We ran Boltzmann equation in the hybrid HSE06, with S's mass set to 16 on cubic lithium sulphide (temperature: 300, grain: 20, mass of: S, mass: 16.0) and found that its direction-averaged lattice thermal conductivity κ_lat at 300 K from the HSE06 phonon BTE with one element's atomic mass altered is 14.50 W/(m K), its κL along the highest-κL direction with one element's mass modified (BTE, HSE06, 300 K) is 14.50 W/(m K), its phonon thermal conductivity κph in the lowest-κ direction at 300 K, from the Boltzmann equation with the HSE06 hybrid functional and a modified mass for one element is 14.50 W/(m K), its κph along the most conductive direction divided by κph along the least conductive at 300 K (Peierls–Boltzmann equation, HSE06, one element's mass artificially changed) is 1.00, its directionally averaged lattice thermal conductivity of the isotopically pure crystal at 300 K from the Boltzmann transport equation using HSE06, with an altered atomic mass for one element is 15.37 W/(m K) and its phonon ⟨Γ/ω⟩ at 300 K (HSE06, BTE, modified mass for one element) is 1.51 %.
We ran r2SCAN+rVV10 on SnCdS (Pmn21) and found that its net magnetic moment μ is 0.00 μ_B/atom.
When a (0 0 1) slab of MoV2Se (P4/nmm) is calculated with r2SCAN, the work function is 4.19 eV.
When RuYSi3 (I4mm) (spin-orbit: if heavy) is calculated with anisotropic Eliashberg theory in r2SCAN, the r2SCAN superconducting critical temperature from the anisotropic Eliashberg equations with any spin–orbit coupling (SOC) correction applied is 4.0 K.
We ran HSE06 on NbSbO5 (Cmcm) and found that its calculated band gap Eg is 4.10 eV.
When Ni2ZrAl (Fm-3m) is calculated with r2SCAN, the E_form is -0.61 eV atom⁻¹.
We ran r2SCANh on LaSiN2F (C2221) and found that its low-frequency dielectric constant is 16.9.
When GaLaN2 (P3121) is calculated with r2SCAN, the G is 66 GPa and the E is 173 GPa.